Calculated properties

Task: estimate the transition-state theory with Eckart tunneling on r2SCAN-D4//ωB97X-D3(BJ) result for the gas-phase ligand exchange Rh(acac)(cod) + AlH3 → RhH(cod) + AlH2(acac) (acac: acetylacetonate, cod: 1,5-cyclooctadiene) (remark: not checked against measurements; in ωB97M-V at 300 °C it's limited by collisions, so only an upper bound; a lower saddle may exist; overstated, as the saddle lies below the reactants; the pair may be trapped as a complex).
Answer: log10 of the high-pressure-limit rate constant (cm³ molecule⁻¹ s⁻¹) at 100 °C -9.4, log10 of the high-pressure-limit rate constant (cm³ molecule⁻¹ s⁻¹) at 200 °C -9.3, log10 of the high-pressure-limit rate constant (cm³ molecule⁻¹ s⁻¹) at 300 °C -9.3 and log10 of the high-pressure-limit rate constant (cm³ molecule⁻¹ s⁻¹) at 400 °C -9.2

Task: estimate the DD-r2SCAN result for interstitial H next to interstitial O in bixbyite In2O3 in Ia-3 (in its lowest form at each charge) (remark: the pair may not be bound; not checked against measurements).
Answer: (+2/+1) thermodynamic transition level above the valence band edge 0.98 eV, shift per unit pressure of the (+2/+1) defect level measured from the valence band edge, E_T − E_V -14 meV/GPa and pressure derivative of the (+2/+1) level depth below the conduction-band minimum 50 meV/GPa

Task: estimate the r2SCAN+rVV10 result for the 3-cation-layer α-Ga₂O₃(011̄2) slab (corundum, R3̄c) in vacuum (indexed on a 5.0 × 5.0 × 13.4 Å cell, bare) (remark: not checked against measurements).
Answer: distance between cation planes 1 and 2, counting from the side with the higher vacuum potential 2.017 Å and distance between cation planes 2 and 3, counting from the side with the higher vacuum potential 1.374 Å

Task: estimate the DFT-r2SCAN result for a defect pair of a substitutional Pt dopant and a H interstitial in diamond cubic elemental silicon (charge 0, Cs symmetry, local vibrational mode: the 3rd highest of 3, a bend or wag of H across its bond to Pt).
Answer: fraction of the mode's kinetic energy localized on the defect's H atom 0.90, mode KE fraction on one nearby Si 0.04 and tilt of the defect H atom's oscillation direction away from ⟨110⟩ 8 °